Computed values

Formula, Space group, Case, Method, Remark, Result
"(3-aminopropyl)triethoxysilane adsorbed on Mo(110), with half a layer of O in threefold hollows (2×1)", -, "intact molecule, surface coverage 0.55 nm^-2", rev-vdW-DF2, -, minimum N-Mo distance between adsorbate N and surface Mo 2.29 angstrom
reaction of GeCl4 with HCOOH to form GeCl3OCHO and HCl in the gas phase, -, -, PW6B95-D3(BJ)//ωB97X-D3(BJ), the same calculation in ωB97M-V missed its lab check on activation energies, enthalpic barrier at 298 K from infinitely separated reactants along the singlet reaction path 74.8 kJ/mol
the gas-phase dissociation GeH2Et2⁺ → GeH2Et + C2H5⁺, -, -, ωB97M-V//ωB97X-D3(BJ), not checked against measurements, dissociation energy D_0 2.22 eV
pristine tungsten (110) substrate, -, "C atom (in C2H6Al; bonded to 3 H and Al, and to W of the surface) of reacted AlMe2Cl (split into C2H6Al (on W) and Cl (on W)), adsorbate coverage of 0.88 per nm²", r2SCAN+rVV10, other products may be lower, carbon–hydrogen bond length 1.10 angstrom; carbon–aluminum bond length 2.06 angstrom; C–W bond length to the surface 2.51 angstrom; vertical distance above the highest heavy atom of the adsorbate-free surface 2.6 angstrom
bare RuAl(110), -, "surface Ru atom (bonded to 6 Al and 4 Ru, and to C and Mg of the adsorbate; 0.2 Å above the adsorbate-free surface's top heavy atom; one of 2 alike) beside intact adsorbed MgCp2, coverage 1.00 per nm²", r2SCAN+rVV10, "partly dissociated, with a bond stretched by over 18%; at best metastable, as a reacted form is lower", d_min(Ru–Al) 2.59 angstrom; largest bonded Ru–Al distance 2.75 angstrom; minimum Ru–Ru bond length 2.75 angstrom; maximum bond distance r_max(Ru–Ru) 3.20 angstrom; length of the Ru-C bond to the adsorbed species 2.30 angstrom; length of the Ru-Mg bond to the adsorbed species 2.71 angstrom
the reaction AlH* → Al* + H* on Cu(111), -, -, r2SCAN+rVV10//rev-vdW-DF2, the same calculation in rev-vdW-DF2 missed its lab check, activation barrier relative to the adsorbed reactant 0.56 eV
amorphous SiO2 with 4.1 OH/nm², -, "Mo(C6H6)2 adsorbed on a full inhibitor layer of (dimethylamino)trimethylsilane (bound by SiMe3(NMe2) + H* → SiC3H9* + C2H7N; 2.8 per nm²), less one molecule per cell,, 1.45 nm² supercell", ωB97M-V//r2SCAN+rVV10, not checked against measurements; a structure isn't fully relaxed; one patch of a glass that a learned potential made; the slab has a lower form, molecular adsorption energy (negative if bound) -0.80 eV
gallium atom replacing sulfur in a free-standing GaS monolayer, -, -, DFT-HSE06, the defect holds the carrier little better than the perfect sheet does; such values missed their lab check, E(-/2-) - E_VBM 3.91 eV; E_CBM - E(-/2-) -0.67 eV; CTL (-1/-2) w.r.t. vacuum -2.87 eV
reaction SiOCH(CH2N(CH3)2)(CH3)* → dmap* + Si* on Ni/Si-terminated NiSi(111), -, dmap: 1-dimethylamino-2-propoxide, optB88-vdW//rev-vdW-DF2, "the same calculation in rev-vdW-DF2 missed its lab check; a lower path, on which other bonds change too, may exist; a much lower path may exist", activation barrier relative to the adsorbed reactant 1.09 eV
amorphous In-Ga-Zn-O (In:Ga:Zn = 1:1:4), -, "O atom (bonded to 1 Ga and 3 Zn; 3.71 Å from the defect) at interstitial H (charge -1; as a hydroxyl; nearest metals Zn at 2.4 Å, Zn at 2.5 Å, Ga at 2.5 Å, Ga at 2.8 Å and In at 3.2 Å)", DFT-r2SCAN, "such values missed their lab check; a learned potential made the glass; it may ionize in a larger cell; metals trap two of the electrons, and in HSE06 such forms are almost never as stable as charge +1; includes a lasting rearrangement of the glass", ¹⁷O C_Q -2.61 MHz; EFG asymmetry parameter η 0.09
the gas-phase ion-pair formation e⁻ + SrF2 → SrF⁺ + F⁻ + e⁻, -, -, ωB97M-V//ωB97X-D3(BJ), not checked against measurements, "E_th (thermochemical, 0 K) 7.90 eV"
one excess Be atom in hydrogenated a-SiCN at 39 at.% H, -, "most stable site in each amorphous cell, cell-averaged", HSE06 on r2SCAN geometries, not checked against measurements; the glass is a bond-switching model, E(2+/0) - E_VBM 1.53 eV
Cl in place of one Mo atom 1.2 Å below the Si-terminated hexagonal MoSi2(10-11) surface, -, Cl relaxes off the site, RPBE on rescaled rev-vdW-DF2 geometries, "the same calculation in rev-vdW-DF2 missed its lab check on pure metals; metastable, as the impurity lies lower away from the site; reference state: a host atom moved far off its site", "impurity segregation energy, E(this site) − E(same site type 4.6 Å deep) -4.21 eV"
Mo at the fcc Rh Σ5 (210)[001] symmetric tilt GB, -, "on a Rh site at a distance of 1.8 Å from the grain boundary plane, 1 solute atom per 0.81 nm² of boundary", DFT-r2SCAN, this method missed its lab check, E_seg vs. substitutional solute in bulk Rh (E_seg < 0: segregation favored) 0.11 eV
"fluorinated rutile SnO2(110), with 4.7 terminal F and 4.7 bridging F per nm², after replacing 0.8 O per nm² by 2 F each", -, "reaction O(surface) + 2 HF(g) → 2 F(surface) + H2O(g), 1.29 nm² cell", r2SCAN+rVV10, "not checked against measurements; a rebuilt layer, which a real surface needn't reach; sensitive to the slab's thickness", "coverage-averaged reaction energy, 0 → this coverage 0.16 eV"
bare α-Al2O3(0001), -, "etch step *Al + *OH + HF(g) → *Al-F + H2O(g) (HF turning OH into H2O; once the site has reacted with 1 HF), 1.37 nm² cell", r2SCAN+rVV10, not checked against measurements; a surface atom is also pulled from its site, "ΔE (separated reactants → separated products) 1.76 eV; energy change from the separated reactants to the products as adsorbed, desorption not included 0.37 eV"
H-covered Si(001)-2×1, -, "reaction SiHCl3(g) + H* → SiHCl2* + HCl(g) (exchange with a surface group; the two bonds swap partners) at a surface Ge atom next to Ge, 2.36 nm² cell", ωB97M-V//r2SCAN+rVV10, not checked against measurements, "ΔE_ads before reaction (negative if bound) -0.39 eV; energy of the separated products relative to the separated reactants 0.41 eV; E_rxn with the gaseous product still adsorbed, relative to the separated reactants 0.21 eV; E_des of the gaseous product 0.19 eV"
alpha-SnO, P4/nmm, interstitial Au atom (Au_i), r2SCAN+rVV10 with HSE06 band edges + a hydrogenic model with r2SCAN's band mass, "an unsure finite-size correction; a lower state may be missing; spin-orbit coupling matters here, and is left out; less sure for a partly filled d or f shell; this method missed its lab check", E(+/0) - E_VBM 0.26 eV; E_CBM - E(+/0) 0.01 eV
amorphous InGaZnO4 (a-InGaZnO4), -, "Ga atom (bonded to 5 O at 1.89 to 1.99 Å), pristine, quenched model 7", HSE06 on r2SCAN geometries, such values missed their lab check; a learned potential made the glass, ⁷¹Ga quadrupolar coupling constant C_Q -15.1 MHz
gas-phase ion-pair formation e⁻ + In(NMe3) → In⁻ + NMe3⁺ + e⁻, -, -, CCSD(T)//ωB97X-D3(BJ), not checked against measurements; an atom's spin-orbit lowering may be too small, "E_th (thermochemical, 0 K) 7.91 eV"
"Er-doped, O-deficient tetragonal Hf0.5Zr0.5O2 (P42/nmc) with Er on 18.8% of cation sites and compensating vacancies on 4.69% of O sites", -, "fully relaxed, single Hf13Zr13Er6O61 SQS", r2SCAN+rVV10, "not checked against measurements; the tetragonal cell is distorted, and is tetragonal only on average; nearer to cubic than to tetragonal", shortest lattice parameter of the pseudocubic cell 5.120 angstrom; intermediate edge length of the pseudocubic cell 5.130 angstrom; long-axis lattice parameter of the pseudocubic cell 5.131 angstrom
Ti + Ru system (two neutral atoms in free space), -, "lowest electronic state found, relative to the separated-atom limit", scalar-relativistic r2SCAN, not checked against measurements, potential energy of interaction with the atoms 0.25 Å apart 9977.5 eV; potential energy of interaction with the atoms 0.3 Å apart 6635.6 eV; potential energy of interaction with the atoms 0.35 Å apart 4438.1 eV; potential energy of interaction with the atoms 0.4 Å apart 3090.4 eV; potential energy of interaction with the atoms 0.45 Å apart 2222.2 eV; potential energy of interaction with the atoms 0.5 Å apart 1634.0 eV
InP (space group F-43m) doped with 7.3×10²⁰ cm⁻³ S occupying 3.7% of the P sublattice, -, "regular array of uncharged dopant atoms, r2SCAN+rVV10-optimized cell of the undoped host, spin-orbit effects omitted", TASK on r2SCAN geometries, not checked against measurements, "E_V(doped) − E_V(undoped) with the host cores aligned -0.069 eV; spectral weight P_Km(k) of the valence band edge state 97 %; S character at the top of the valence band 1.1 %; CBM energy of the doped crystal relative to the pristine CBM, after alignment at the host cores -0.181 eV; spectral weight retained by the conduction band edge 86 %; S contribution to the conduction band minimum 4.4 %"
a shorted capacitor of tetragonal (P4mm) PbZr0.5Ti0.5O3 (001) between Ag(001) electrodes, -, "17 cation planes thick, ending in PbO, ordered alloy, fcc Ag strained to fit the film, single domain", PBEsol on r2SCAN+rVV10 geometries, the same calculation in r2SCAN+rVV10 missed its lab check; an interface reacted; includes any change in the interface's bonding, change in electron Schottky barrier height on polarization reversal (P away from minus toward the electrode) 0.35 eV
zinc-blende-type Al0.67Sc0.33N alloyed with La at a cation fraction of 8.33%, -, "fully relaxed, single Al28Sc16La4N48 SQS", r2SCAN+rVV10, -, Bader charge of Al (average) 2.48 e; Bader charge of Sc (average) 1.86 e; Bader charge of La (average) 1.77 e; Bader charge of N (average) -2.21 e
gaseous IrCl3(OH)⁻, -, "triplet, anion of: trichloro(hydroxo)iridium", B2GP-PLYP-D3(BJ)//ωB97X-D3(BJ), "the singlet is spin-contaminated, so the true gap is probably about twice this", ΔE(triplet → singlet) excluding zero-point energy 0.30 eV
N + Ba system (two neutral atoms in free space), -, "lowest electronic state found, relative to the separated-atom limit", scalar-relativistic ωB97M-V, not checked against measurements, potential energy of interaction with the atoms 1.8 Å apart -2.093 eV
P adatom on free-standing monolayer h-BN, -, -, dielectric-dependent range-separated hybrid r2SCAN, -, lowest-energy charge state for a mid-gap Fermi level 0.00 e; highest thermodynamically stable charge state 1 e; minimum stable charge state -1 e
amorphous SiBCN containing 8 atomic percent hydrogen (modeled as Si28B24N54C8H10), -, "one Ar atom, at the bottleneck window of one cell, a ring made up of 4 Si, 3 B and 7 N, centered 1.73 Å from the nearest atom of the guest-free glass, shortest contact r(Ar···H) = 2.07 Å", rev-vdW-DF2 on r2SCAN+rVV10 geometries, not checked against measurements; the glass is a bond-switching model, "overall permeation barrier along the optimal minimum-energy path (MEP) through the glass, referenced to the isolated gas species 4.20 eV; E_a for diffusion (highest transition state on the easiest route through the glass vs. the most stable site) 4.28 eV"
beta-Si3N4, P63/m, "Ti substituting for Si (TiSi), charge state 0, defect concentration 1×10²⁰ cm⁻³, T = 300 K, within the RTA", PBEsol (partly with r2SCAN force constants) + T-matrix and Boltzmann transport, the same calculation in r2SCAN missed its lab check; this method makes the pure crystal's conductivity far too high, cut-off frequency below which phonon modes account for 50% of the lattice heat conduction 3.4 THz; phonon mean free path Λ corresponding to a normalized cumulative thermal conductivity of 50% 260 nm
Co grown pseudomorphically on Cu(100), -, -, RPBE, the same calculation in r2SCAN+rVV10 missed its lab check on wetting, "ΔE_f (ML 1) per atom vs. unstrained bulk metal, negative for wetting 0.68 eV; film growth energy per atom for monolayer 2, referenced to the relaxed bulk metal -0.12 eV; film growth energy per atom for monolayer 3, referenced to the relaxed bulk metal 0.08 eV; γ(1 ML/substrate) − γ(bare substrate), with μ_metal = E_bulk 1.63 J/m^2; adsorption energy per atom of the first monolayer, free-atom reference (positive = exothermic) 3.67 eV; first-monolayer subsurface energy relative to the surface overlayer, per atom (negative if burial is favoured) -0.30 eV"
Ca5Hg3, I4/mcm, r2SCAN structure, DFT-r2SCAN, -, v_F (Fermi-surface average) 3.97 ×10⁵ m/s